First-principles data

rhombohedral Sc$_2$SbTe [R$\bar{3}$m] was studied in rSCAN, where its enthalpy of formation equals -1.2 eV atom⁻¹.
tetragonal MnMgO$_2$ [P4/mmm] was studied in HSE (remark: not the ground state), where its calculated band gap E$_g$ equals 1.6 eV.
Within HSE, hexagonal Ta$_2$Sr$_4$O$_9$ [P6$_3$/m] is found to have an enthalpy of formation of -3.1 eV atom⁻¹.
Within DFT-LDA, monoclinic HfCs$_2$Cl$_2$I$_4$ [C2/m] is found to have an atomic volume of 35 A^3/atom.